First-principles data

wurtzite AlN, Pd substitutional on Al, charge +2, spin 1/2, about Cs symmetry, nucleus: Al with 4 N at 1.86 to 1.90 Å, 3.21 Å from the atom with the most spin, mean of 2 alike; DFT-HSE06 (remark: the isotropic part lacks core polarization); aluminum-27 A-tensor principal value closest to zero -1.16 MHz; principal ²⁷Al hyperfine coupling of second-largest magnitude -5.98 MHz; largest-magnitude principal value of the ²⁷Al hyperfine tensor -6.06 MHz